Q: What does MACE-MPA-0+D3(BJ) (machine-learned potential) give for a neutral Sn vacancy (site 3 of 4) in ZrSn4S2Se8 (P3m1) (45-atom cell, from the pure elements)?
A: The E_f is 4.1 eV.

Task: estimate the DFT-PBEsol result for a (101) film of Sc2ZrGa2 (about 12 Å thick (on the ordered crystal's own axes), with In for the outermost Ga).
Answer: electronic DOS in a window of about ±0.2 eV centered on the Fermi energy 1.086 states/eV per atom

Q: What does DFT-HSE06 give for a neutral Na vacancy in Na2CdBr4 (Cmmm) (28-atom cell)?
A: The calculated E_LUMO − E_HOMO is 0.000 eV, the net magnetic moment of the simulation cell (spin only) is 1 μ_B and the highest spin magnetic moment among all atomic sites is 0.133 μ_B.

Task: estimate the DFT-PBEsol result for a K_i^{×} center in monoclinic KHBrI (#6) (48-atom simulation cell, with respect to the elemental phases).
Answer: E_f 0.3 eV

Task: estimate the DFT-PBEsol result for cubic ScIrCoIn intermetallic (#216).
Answer: cell volume per atom 15 Å³/atom

Task: estimate the PET-MAD-S 1.6 (machine-learned potential) result for the (100) surface of Ru2AlP (Cmcm) (7.7 Å film).
Answer: surface energy 2.2 J/m2

Q: What does PET-OMat-S (machine-learned potential) give for a V_Se^{×} center (site 1 of 2) in orthorhombic ordered ScSe0.75S0.25 (#65) (32-atom simulation cell, with respect to the elemental phases)?
A: The E_f is 3.7 eV.

Q: What does SevenNet-0 (machine-learned potential) give for monoclinic CoRh2Pd12 intermetallic (#12)?
A: The bulk modulus is 170 GPa.